Calculated properties

PdKCsH4 (space group I-4m2, tetragonal) was studied in GGA-PBEsol, where its formation energy per atom equals -0.30 eV atom⁻¹.
TiScP (space group P4/nmm, tetragonal) was studied in r²SCAN, where its formation energy per atom equals -1.26 eV atom⁻¹.
Within TM, calcium dioxide (space group Pna21, orthorhombic) (remark: doubtful: it includes the strain energy of another functional's geometry) is found to have a formation energy per atom of -2.11 eV atom⁻¹. When CaO2 (C11, I4/mmm) is measured, the formation enthalpy is -652.7 kJ/mol, or -2.255 eV/atom (298.15 K).
Within HSE, LiZrCu4 (space group F-43m) (remark: doubtful: it includes the strain energy of another functional's geometry) is found to have a formation energy per atom of -0.05 eV atom⁻¹.